Computed values

tetragonal Pd4PtAg4 (space group I4/mmm, tetragonal); DFT (PBEsol); volume: 15.4 Å³/atom